DFT results

formula & space group & functional & incompressibility [GPa] \\
\hline
Pt$_{3}$V$_{2}$ & I4/mmm & MACE-MPA-0 (machine-learned potential) & 235 \\